DFT-r2SCAN gives anti-post-perovskite V3PN (130) a work function of 4.08 eV.